Computed values

ωB97M-V/C-PCM//B3LYP-D4 run on the aqueous cleavage of the Si-N bond of Si(OH)3-NHSi(CH3)3 (a cluster model of SiCN) by F⁻, 3 further explicit waters, etchant at 1 mol/L, associative path (remark: this method missed its lab check; in ωB97M-V/SMD it lies below a neighboring minimum, so is no barrier from that side) finished: relative Gibbs energy of TS1 (Si-F formation, 25 °C, separated reactants taken as zero) = 48.0 kJ mol⁻¹